* tetragonal Zr3HfCN3 (I4mm): DFT (PBEsol) lowest zone-center optical phonon frequency (negative if imaginary) 163.6 cm^-1, 300 K lattice-scattering resistivity in the basal plane 11.39 μΩ-cm, phonon-limited resistivity along the c axis at 300 K 20.18 μΩ-cm, EPC constant λ 0.534, conduction-electron mean free path at 300 K 7.588 nm
* monoclinic W2SnS3Se3 (Cm): rVV10 lowest zone-center optical phonon frequency (negative if imaginary) 41.00 cm^-1
* rhombohedral K3TaSeTe3 (R3m), +2.4% strain along the [1-100] axis, no transverse cell relaxation: MACE-MPA-0 (machine-learned potential) lowest zone-center optical phonon frequency (negative if imaginary) 41.82 cm^-1
* rhombohedral Hf2TiN2 (R-3m): HSE06 hybrid DFT lowest zone-center optical phonon frequency (negative if imaginary) 88.91 cm^-1
* cubic HfRhNiSn (F-43m): SevenNet-0 (machine-learned potential) lowest zone-center optical phonon frequency (negative if imaginary) 39.63 cm^-1
* rhombohedral Al5N2P2Sb (R3m): DFT (PBEsol) lowest zone-center optical phonon frequency (negative if imaginary) 40.77 cm^-1
* B2 AuMg, (001) plane strained biaxially by +1.5%: HSE12+SOC (remark: doubtful: the k-mesh, or the interpolation on it, may be too coarse) lowest zone-center optical phonon frequency (negative if imaginary) 193.5 cm^-1
* Ga6As5Sb (P3m1): GFN1-xTB (tight binding) lowest zone-center optical phonon frequency (negative if imaginary) 25.08 cm^-1
* Fe2NiGa (F-43m): HSEsol lowest zone-center optical phonon frequency (negative if imaginary) 211.1 cm^-1
* rhombohedral LaLiSTe (R-3m): SevenNet-0 (machine-learned potential) lowest zone-center optical phonon frequency (negative if imaginary) 48.44 cm^-1
* orthorhombic Al3PAs2 (Imm2), at 2 GPa: DFT (PBEsol) lowest zone-center optical phonon frequency (negative if imaginary) 88.71 cm^-1, lattice thermal conductivity (κxx + κyy + κzz)/3 at 300 K 43.66 W/m-K, mean κ_lat of the monoisotopic crystal at T = 300 K 43.66 W/m-K
* orthorhombic NaCN (Pnma): HSE06 hybrid DFT (remark: doubtful: two programs disagree under PBEsol) lowest zone-center optical phonon frequency (negative if imaginary) 34.11 cm^-1
* trigonal NaBaLaBr6 (P3): MACE-MPA-0 (machine-learned potential) lowest zone-center optical phonon frequency (negative if imaginary) 51.68 cm^-1
* β-SrAl2O4 (P6322): r2SCAN meta-GGA lowest zone-center optical phonon frequency (negative if imaginary) -105.7 cm^-1
* trigonal Li2ThBr6 (P-31m): rVV10 lowest zone-center optical phonon frequency (negative if imaginary) 42.11 cm^-1
* Ta2V3Co (R-3m): PET-OMat-S (machine-learned potential) lowest zone-center optical phonon frequency (negative if imaginary) 130.8 cm^-1